We ran r2SCAN meta-GGA on Ti8ON3 [No. 10] and found that its net magnetization is 0.00 μB per atom.
When Ta5Ga2C3 [No. 166] is calculated with r2SCAN meta-GGA, the enthalpy of formation is -0.61 eV per atom.
We ran Boltzmann equation in r²SCAN+rVV10 on Ga2GeTe [I-42d] and found that its relative coherence contribution to the lattice thermal conductivity at 300 K (BTE, r2SCAN) is 1.39 %, its r2SCAN Boltzmann-transport lattice thermal conductivity anisotropy (highest/lowest direction) at 300 K is 1.16, its lattice thermal conductivity along the least conductive direction at 300 K (BTE, r2SCAN) is 9.56 W/(m·K), its mean relative phonon linewidth at 300 K (BTE, r2SCAN) is 0.90 % and its isotropic average of the lattice thermal conductivity tensor at 300 K (Boltzmann transport, r2SCAN meta-GGA) is 10.56 W/(m·K).
When LiHf4Te8 [No. 12] is calculated with r2SCAN meta-GGA, the Fermi velocity (RMS average) is 4.50 10⁵ m/s, the a-axis plasma energy ħω_p is 2.91 eV, the plasma energy along the b direction is 2.91 eV and the plasma frequency along the c axis is 2.12 eV.
We ran r2SCAN meta-GGA on V3WAl2C2 [No. 156] and found that its enthalpy of formation is -0.46 eV per atom.
When a (1 0 0) slab of DyRh2Si2 [No. 129] is calculated with r2SCAN meta-GGA, the workfunction is 4.18 eV.
When BiMn2O6 [No. 162] is calculated with r²SCAN+U, the computed Eg^dir is 0.81 eV.
When La2MgZrO6 [No. 14] is calculated with r²SCAN+rVV10, the net magnetization is 0.00 μB per atom.
We ran DFT (PBEsol) on Pr2Pt2In [No. 127] and found that its G-modulus is 34 GPa and its elastic modulus is 92 GPa.
When MgHgSi2P4 [No. 82] is calculated with HSE06 with spin-orbit coupling where it matters, at 300 K, the hole density-of-states effective mass (HSE06) is 1.19 mₑ.
We ran HSE06+D3 on ilmenite-type magnesium metastannate and found that its computed Eg^dir is 4.98 eV, its computed E_gap with SO coupling is 4.77 eV, its density ρ is 5.78 g cm⁻³ and its ΔE vs. competing phases is 18 meV atom⁻¹. Experiment gives MgSnO3 (phase not stated) an optical gap of 3.38 eV (film, direct allowed, spray-deposited from 1:1 Mg:Sn solution, annealed at 500 C, Tauc plot).
When Ni4AlSi3 [R3] is calculated with r2SCAN meta-GGA, the net magnetization is 0.00 μB per atom.
We ran vdW-DF-cx on SiTe [Cmc21] and found that its average volume per atom is 27.4 Å^3/atom.
When Ta2NbAu2 [I4/mmm] is calculated with the Boltzmann equation for a metal (r²SCAN, scaled by Ziman's formula, with PBEsol's spin-orbit correction), the ρph(77 K) from Ziman's formula (r2SCAN, with any SOC correction) is 6.05 micro-ohm cm.
We ran r2SCAN meta-GGA on ZrCr6Si6 [No. 191] and found that its average volume per atom is 12.8 Å^3/atom.
We ran r2SCAN meta-GGA on the (010) surface of Sr2MgUO6 [P21/c] and found that its E_vac − E_VBM is 5.74 eV.